## clean Mo(110) surface, surface Mo atom (bonded to 10 Mo, and to 2 C and N of the adsorbate; 0.1 Å below the adsorbate-free surface's top heavy atom) beside intact adsorbed benzotriazole, adsorption density 0.89 nm⁻²
r2SCAN+rVV10 results
shortest bond length Mo-Mo: 2.61 Å
longest bond length Mo-Mo: 3.23 Å
shortest bond length Mo-C (to the adsorbate): 2.19 Å
longest bond length Mo-C (to the adsorbate): 2.47 Å
bond length Mo-N (to the adsorbate): 2.30 Å